DFT results

crystal & symmetry & case & method & strain component in the direction normal to (0001) [%] \\
\hline
Sn3Te4 & R-3m, #166 & under biaxial strain of +0.75% in the (0001) plane & r2SCAN+rVV10 & -0.688 \\
BaIrGeO6 & P312, #149 & under biaxial strain of +2% in the (0001) plane & DFT-r2SCAN & -1.879 \\
TiSe2 & P6_3mc, #186 & under biaxial strain of -2% in the (0001) plane & r2SCAN+D3(BJ) & 1.089 \\
Ge2MnTe4 & R-3m, #166 & under biaxial strain of +1% in the (0001) plane & r2SCAN+rVV10 & -0.771 \\
IrCo4Ni2 & R3m, #160 & under biaxial strain of -2% in the (0001) plane & DFT-r2SCAN & 1.210 \\
La6IrO12 & R-3, #148 & under biaxial strain of +3% in the (0001) plane & DFT-r2SCAN & -2.373 \\
CsTmS2 & R-3m, #166 & under biaxial strain of +1% in the (0001) plane & DFT-PBEsol & -0.555 \\
BaTiAs2O8 & P-3, #147 & under biaxial strain of +1.5% in the (0001) plane & DFT-HSE06 & -1.459 \\